First-principles data

A surface Ni atom (bonded to 4 Si, and to Cl and Zr of the adsorbate; level with the adsorbate-free surface's top heavy atom; one of 2 alike) beside intact adsorbed ZrCl4 on bare NiSi(010), in the setting Pnma, whose b is the shortest axis (coverage 0.89 per nm²) was studied in PBEsol ΔSCF on r2SCAN+rVV10 geometries (remark: its lab check passed, but had no case like this; the thin slab distorts; the surface is metastable, as it has a lower form; a bond of the surface opens), where its Ni 2p3/2 core-level shift with respect to the substrate line equals -0.92 eV.